First-principles data

- Mn4C5 (space group I4/m, #87): r²SCAN theoretical bandgap 0.00 eV
- NaAlSe2 (space group R-3m): HSE06 theoretical bandgap 2.45 eV
- HgSbAs (space group P3m1, #156): GGA-PBEsol mean density of states in a window of roughly ±0.2 eV centred on EF 0.323 states/eV per atom, average Fermi velocity 8.789 10⁵ m/s, modulus of rigidity (Hill average) 17.44 GPa, isotropic Young's modulus in the Voigt–Reuss–Hill (VRH) scheme 45.85 GPa, stiffness matrix element C11 79.32 GPa, stiffness matrix element C12 20.99 GPa
- Sc8Zr2ZnHg (space group I4/mmm, #139), +2% uniaxial deformation along [110]: GGA-PBEsol volume per atom 22.2 A^3/atom
- W2TiSiC4 (space group P3m1), +2% biaxial strain in the (0001) plane, other dimensions held: HSE06 lowest ω_opt(Γ) (< 0 if imaginary) 58.16 cm⁻¹
- In2Si4O11 (space group P-1, #2): rVV10 volume per atom 15.1 A^3/atom
- SrCdO2 (space group R-3m, #166): vdW-DF-cx (remark: doubtful) harmonic mean of the directional hole effective masses 0.994 m₀
- Ga6P3NSb2 (space group Cm, #8): SevenNet-0 (machine-learned potential) modulus of rigidity (Hill average) 19.98 GPa, isotropic Young's modulus in the Voigt–Reuss–Hill (VRH) scheme 53.43 GPa, maximum zone-centre vibrational frequency of the computational cell 335.2 cm⁻¹, Poisson's ratio (Voigt–Reuss–Hill average) 0.337, empirically predicted hardness HV 3.017 GPa, polycrystalline longitudinal sound velocity 4.066 km/s
- spinel cadmium indate (space group Fd-3m, #227), +0.5% uniaxial deformation along [001]: PBE0 theoretical direct band gap 3.316 eV, elastic strain energy 0.102 meV/atom, applied uniaxial stress (σ > 0 for tension) 0.483 GPa
- Ti3AlC (space group Pm-3m, #221): LDA heat of formation -0.64 eV/atom
- Hf2PdAg (space group P4/mmm), on the lattice of Lu2PdAg: GGA-PBEsol (remark: doubtful) average Fermi velocity 3.218 10⁵ m/s
- Ir5Pt (space group Cmmm), +2% biaxial strain in the (001) plane, other dimensions held: r²SCAN (remark: without LO-TO splitting) ω_max(Γ) 179 cm⁻¹
- MgGaAlSeS2Te (space group P1, #1), -1.6% (001) biaxial strain: LDA volume per atom 24.0 A^3/atom
- Y4O (space group Pm-3m, #221): vdW-DF3-opt2 (remark: doubtful) mean density of states in a window of roughly ±0.2 eV centred on EF 1.119 states/eV per atom
- ZrTiN2 (space group P4/mmm): LDA volume per atom 10.5 A^3/atom
- Cs2MoOBr5 (space group I4mm, #107): mBEEF maximum spin magnetic moment on a single atom 0.919 μB
- V2Cu3Zn (space group P4/mmm, #123): r²SCAN mean density of states in a window of roughly ±0.2 eV centred on EF 0.832 states/eV per atom, free-carrier plasma energy averaged over all directions 5.764 eV, ħω_p,ab 6.499 eV, Drude plasma frequency for light polarized along c 3.897 eV, direction-averaged ρλ 7.049 10⁻¹⁶ Ω m², bulk resistivity × MFP, basal plane 5.596 10⁻¹⁶ Ω m²
- ScRu2Ga (space group Fm-3m, #225), same cell size and shape as ScCu2Ga: PBEsol+SOC mean density of states in a window of roughly ±0.2 eV centred on EF 1.141 states/eV per atom, average Fermi velocity 3.317 10⁵ m/s
- Ba3Sr3AsP2Br3 (space group Cm): GAM mean clamped-ion dielectric constant 5.520, polarization-averaged long-wavelength refractive index 2.349
- NbV2Zn3 (space group C2/m, #12): HISS mean density of states in a window of roughly ±0.2 eV centred on EF 0.422 states/eV per atom
- MgHg2ZnTe4 (space group P3m1, #156), shear strain of +3.38% between the [11-20] and [0001] directions: RS-DDH theoretical bandgap 0.75 eV
- beta-MoB2 (space group R-3m): r²SCAN-L mean density of states in a window of roughly ±0.2 eV centred on EF 0.326 states/eV per atom
- Hg3SeTe2 (space group Pmm2, #25): r²SCAN lowest ω_opt(Γ) (< 0 if imaginary) 12.96 cm⁻¹
- Pb2HfZrO6 (space group P1, #1): GGA-PBEsol harmonic mean of the directional hole effective masses 0.798 m₀, maximum zone-centre vibrational frequency of the computational cell 771.6 cm⁻¹